formula & symmetry & case & method & magnetic moment [μB/atom] \\
\hline
BaSrMn$_2$O$_6$ & P$\bar{6}$m2 & spins alternating (0001) planes & MS2 & 0.00 \\
CrPSe$_4$ & - & isolated sheet & DFT (LDA) & 0.50 \\
Rb$_2$Pd$_3$CrO$_6$ & R$\bar{3}$m & - & DFT-r2SCAN & 0.17 \\
MnHfO2Br2 & Pmm2 & +3.6% uniaxial strain along [010], other dimensions held & vdW-DF-C09 & 0.00 \\